Compound; Case; Functional; Remark; net Cu loading per cycle at T = 100 °C [atoms/nm²]; net Cu loading per cycle at T = 200 °C [atoms/nm²]; net Cu loading per cycle at T = 300 °C [atoms/nm²]; net Cu loading per cycle at T = 400 °C [atoms/nm²]
thermal ALD of copper on Cu(111) with [CuCl]3 as the precursor and CH3CH2OH as the co-reactant; doses: 10 Pa for 2 s then 100 Pa for 10 s, with 5 s purges; a mean-field microkinetic model on r2SCAN+rVV10//rev-vdW-DF2 (worse than guessing on published processes); "this model missed its lab check; growth may be false or begin too cold, as the functionals may put it too far downhill; no growth of Cu"; 0.00; 0.00; 0.00; 0.00